DFT results

Bi2O2Se [I4/mmm] by r2SCAN+rVV10 -> maximum zone-center phonon frequency without the nonanalytic correction 441 cm-1, Raman scattering efficiency of the strongest peak in the 120–400 cm⁻¹ range 1342.1 10⁻⁹ per cm and steradian, area of the dominant Raman band in the 120–400 cm⁻¹ window normalised to the whole-spectrum area 14 %, total Raman efficiency S_tot in the 120–400 cm⁻¹ window without LO lines 2250.5 10⁻⁹ per cm and steradian
ZnCdMg2S4 [Pmn2_1, no. 31], (100) surface plane by r2SCAN+rVV10 -> E_surf 0.67 J/m2